DFT results

| Formula | Case | Functional | Remark | Summed infrared intensity of their stretches (after the step, field normal to the surface) [km/mol] |
|---|---|---|---|---|
| amorphous SiO2 with 4.1 OH/nm² | those unreacted O-H bonds that were held in place (2 per cell) around the step O-H* + (O)2HfCl2* → (O)3HfCl* + HCl (earlier: HfCl4 binds at O-H and loses Cl as HCl, then the grafted group loses Cl as HCl to another O-H), computational cell 1.5 nm² in area | finite-field PBEsol | not checked against measurements; one small patch, and a learned potential made the glass; the product may have lower forms; each bond is taken as a local mode | 16 |